Computed values

We ran GGA-PBE on 3C-GaP and found that its mean clamped-ion dielectric constant is 10.62, its zero-frequency electronic refractive index (directional average) is 3.260 and its ne − no is 0.000. Measurements on GaP (F-43m) find an electronic permittivity of 9.04 (300 K) and a refractive index of 3.45 (zincblende, 298 K). We ran PET-MAD-S 1.6 (machine-learned potential) on Au₂In intermetallic (Amm2) ((001) in-plane biaxial strain of +1.5%) and found that its strain energy is 1.089 meV per atom and its mean in-plane normal stress in the tension-positive convention is 0.572 GPa.